HSEsol gives orthorhombic tridymite (silica) (space group C222_1, #20) a calculated E_gap of 7.28 eV. Experiment gives SiO2 (α-quartz, P3121) a band gap of 8.9 eV.

PBE+D3(BJ) gives tetragonal MgPb (space group P4/mmm, #123) (+2.4% biaxial strain in the (001) plane) a calculated E_gap of 0.00 eV.

GFN1-xTB (tight binding) gives ZrTi3O8 (space group Cm) (at 5 GPa) a calculated E_gap of 2.05 eV.

rev-vdW-DF2 predicts that trigonal S3SeSnZr (space group P3m1, #156) has a calculated E_gap of 0.43 eV.